{"formula": "NbRu2Al", "sg": "Fm-3m", "case": "neutral vacancy on the Nb sublattice, vs. pure elements, 32 atoms/cell", "xc": "PBE", "formation energy E_f [eV]": 4.49}
{"formula": "LaY2LuO6", "sg": "P3m1", "case": "Lu-site Sn, site fraction 1/4", "xc": "LDA", "theoretical HOMO-LUMO energy gap ΔE_HL [eV]": 0.000}
{"formula": "CoNiAl2", "sg": "P2_1", "xc": "WC", "electronic DOS in a window of about ±0.2 eV centered on the Fermi energy [states/eV per atom]": 0.782}
{"formula": "V2TaNbS8", "sg": "Immm", "xc": "LDA", "electronic DOS in a window of about ±0.4 eV centered on the Fermi energy [states/eV per atom]": 0.645}
{"formula": "LaPd2Ga3", "sg": "P6/mmm", "case": "neutral vacancy on the Ga sublattice, 36-atom supercell", "xc": "PBEsol", "electronic DOS in a window of about ±0.4 eV centered on the Fermi energy [states/eV per atom]": 0.454}
{"formula": "PtNiCuAl3", "sg": "R3m", "xc": "r2SCAN+SOC", "electronic DOS in a window of about ±0.4 eV centered on the Fermi energy [states/eV per atom]": 0.482}
{"formula": "BiSbSe3", "sg": "Cc", "xc": "PBEsol", "ΔE_f [eV/atom]": -0.23}
{"formula": "Zn2TiO4", "sg": "P4_122", "case": "Zn-site Al (4-fold site), site fraction 1/8", "xc": "PBE", "unit-cell edge length a [Å]": 6.042, "unit cell dimension c [Å]": 8.476, "mean dopant-site bond length (CN = 4) [Å]": 1.828, "relative variation of the volume per atom [%]": -1.416}